First-principles data

According to HSE06, CsKCdPbO4 (P2/m, no. 10) (remark: doubtful: it includes the strain energy of another functional's geometry) has a mixing enthalpy with respect to P2/m K2CdPbO4 and P2/m Cs2CdPbO4 of 38.16 meV per atom.